Computed values

According to DFT (LDA), In₃Ga₅Se₅S₃ (P3m1, no. 156) has a hole effective mass mh* harmonically averaged over directions of 0.247 m_0.

According to DFT (LDA), CsYIn₂I₄Br₂ (P1, no. 1) has a hole effective mass mh* harmonically averaged over directions of 0.769 m_0 and an enthalpy of mixing ΔH_mix from the R3 end members CsYIn₂Br₆ and CsYIn₂I₆ of -2.581 meV per atom.